## CaLiLuIn (F-43m)
r²SCAN results
remark: without LO-TO splitting
maximum zone-center phonon frequency (no LO-TO splitting): 273 1/cm